Calculations on TaGeAs [No. 12] with r2SCAN meta-GGA yield a theoretical bandgap of 0.00 eV.
With r2SCAN meta-GGA, we obtain for FeN [P63mc] a density of 5.24 g/cm3, a formation energy ΔE_cp relative to the most competing phases of 27 meV per atom and a cohesive energy per atom of 4.85 eV/atom.
With r2SCAN meta-GGA, we obtain for CaPb5 [No. 65] a volume per atom of 30.4 A^3/atom.
With r2SCAN+rVV10, we obtain for Mg2HfB6 [No. 191] a density of 5.54 g/cm3, a formation energy ΔE_cp relative to the most competing phases of 25 meV per atom, a cohesive energy per atom of 5.81 eV/atom and a total density of states (TDOS) at E_F of 0.18 per eV per atom.